Simulation summary

* ZnCl2, isolated sheet: DFT (PBE) CBM depth below vacuum 3.52 eV
* Mo3ReS6Se2 [P3m1], +3% biaxial strain in the (0001) plane: PBE+D3(BJ) E_strain 19.49 meV per atom, average in-plane stress (tensile positive) 5.459 GPa
* tetragonal BaFe2As2: DFT (PBE) D_calc 6.564 g/cm³, ⟨dNN⟩ 2.564 Å, cell parameter a 3.986 Å, average distance from the Fe site to its 8 nearest neighbors 2.585 Å; vs observed: a = 3.962, c = 13.017 Å (ThCr2Si2 type, 298 K)
* HfRuVN3 [I4mm]: DFT (PBEsol) formation enthalpy -0.87 eV/atom
* FePtPdNi [Pmmm], -4.5% biaxial strain in the (010) plane: DFT (PBE) net magnetization 1.13 μB per atom
* hcp Tc [P63/mmc], +1.2% uniaxial strain along [1-100]: DFT (PBEsol) cell parameter a 2.744 Å, lattice constant c 4.344 Å, D_calc 11.58 g/cm³, ⟨dNN⟩ 2.679 Å, shortest Tc nearest-neighbour distance 2.679 Å, longest Tc–X distance (X = first-shell neighbor) 2.744 Å; vs observed: unstrained Tc (P63/mmc): density 11.5 g/cm³ (at STP); unstrained Tc (hcp, P63/mmc): a = 2.74, c = 4.398 Å (298 K)
* GaSe, isolated sheet: HSE06@PBE VBM depth below vacuum 6.28 eV
* ZrPbSi2O8 [Imm2], at 5 GPa: revPBE conduction-band effective mass 0.29 m_0
* LaZrNO2 [Pmma], at 5 GPa: DFT (r2SCAN) longest La–X distance (X = first-shell neighbor) 2.411 Å, dilatation ΔV/V -2.788 %
* Nb3MoN4 [Pmm2], +1.5% uniaxial strain along [010]: PET-OMat-S (machine-learned potential) E_strain 4.173 meV per atom, uniaxial stress (tension positive) 8.321 GPa
* RbAlO2 [Fd-3m], +0.8% biaxial strain in the (111) plane: DFT (PBEsol) conduction-band effective mass 0.38 m_0
* CaZn2Sb2 [P-3m1], at 4 GPa: DFT (PBE) electronic density of states near the Fermi level (within about 0.2 eV) 0.043 states/eV per atom
* In5N2As3 [C2], -1% biaxial strain in the (001) plane: DFT (LDA) mean atomic volume 21.6 Å3/atom
* L11 NiCu: DFT (PBEsol) mean atomic volume 10.8 Å3/atom
* IrCo2Si6 [Immm]: DFT (PBEsol) electronic density of states near the Fermi level (within about 0.2 eV) 0.332 states/eV per atom
* MoZrN2 [P4/mmm]: DFT (PBEsol) bulk modulus B0 306 GPa